First-principles data

orthorhombic erbium manganite | r²SCAN+U | Bader partial charge averaged over Er sites 2.20 e | Bader partial charge averaged over Mn sites 1.80 e | Bader partial charge averaged over O sites -1.33 e